MS0 gives Ag incorporated on the Au sublattice ($\mathrm{Ag_{Au}}$) (next to 8 Au and 6 Mg) in Mg$_2$Au$_4$Sn (space group C2/m) (sublattice concentration 1/24) (remark: doubtful) a density of states within about 0.4 eV of the Fermi level of 0.291 states/eV per atom.
r2SCAN meta-GGA predicts that Hf$_6$TiMoC$_6$N$_2$ (space group Imm2) has a density of states within about 0.4 eV of the Fermi level of 0.287 states/eV per atom and an energy of mixing from Hf3MoC3N and Hf3TiC3N in the Amm2 structure of 1.111 meV/atom.
DFT (PBEsol) gives MoCr$_7$ (space group R$\bar{3}$m) a density of states within about 0.4 eV of the Fermi level of 0.824 states/eV per atom.
HSE06 hybrid DFT gives V$_2$NiAu (space group P4/mmm) a density of states within about 0.4 eV of the Fermi level of 0.645 states/eV per atom.
optB88-vdW gives HfZr$_2$TaSe$_8$ (space group P2/m) a density of states within about 0.4 eV of the Fermi level of 0.335 states/eV per atom.
r2SCAN meta-GGA gives a neutral Ge-on-Nb antisite defect ($\mathrm{Ge_{Nb}}$) (next to 9 Ge and 1 Si) in Ti$_2$Nb$_2$Ge$_7$Si (space group C2) (24-atom simulation cell) a density of states within about 0.4 eV of the Fermi level of 0.360 states/eV per atom.
rev-vdW-DF2 gives Hf$_3$Ti$_2$In$_3$ (space group P6$_3$/mcm) a density of states within about 0.4 eV of the Fermi level of 1.052 states/eV per atom.
r2SCAN meta-GGA gives HfCo2Ga (space group Fm-3m) a density of states within about 0.4 eV of the Fermi level of 0.434 states/eV per atom, a spin polarisation near the Fermi level of 49.09 % and a largest spin moment on one atom of 0.752 μB.
HSE06 hybrid DFT gives a neutral Pd-site vacancy ($\mathrm{V_{Pd}}$) in Pd$_2$NiTe$_6$ (space group P$\bar{3}$1m) (27-atom simulation cell) a density of states within about 0.4 eV of the Fermi level of 0.403 states/eV per atom.
DFT-LDA predicts that a neutral N interstitial defect ($\mathrm{N_{i}}$) in CaNiRuGe$_2$ (space group I$\bar{4}$m2) (25-atom simulation cell) has a density of states within about 0.4 eV of the Fermi level of 0.452 states/eV per atom.
HSE06 hybrid DFT predicts that Au incorporated on the Ag sublattice ($\mathrm{Au_{Ag}}$) in Pt$_3$Ag (space group P$\bar{6}$m2) (sublattice concentration 1/9) has a density of states within about 0.4 eV of the Fermi level of 0.696 states/eV per atom.
vdW-DF-cx predicts that Lu$_2$AuCu (space group Pmc2$_1$) has a density of states within about 0.4 eV of the Fermi level of 0.711 states/eV per atom.
DFT (PBEsol) predicts that Sc4AgCu2Ga (space group R-3m) has a density of states within about 0.4 eV of the Fermi level of 0.835 states/eV per atom.
DFT (PBEsol) predicts that Sn substituting for In in Hf3Fe2In3 (space group P31m) (1 in 9) has a density of states within about 0.4 eV of the Fermi level of 0.762 states/eV per atom.
DFT (PBEsol) gives a neutral Ga-on-Hf antisite in Hf3Zr7Ga3Sb3 (space group P-62m) (32-atom cell) a density of states within about 0.4 eV of the Fermi level of 0.648 states/eV per atom.
DFT (PBEsol) predicts that Ba$_2$Sr$_8$Mg (space group C2/m) has a density of states within about 0.4 eV of the Fermi level of 1.345 states/eV per atom.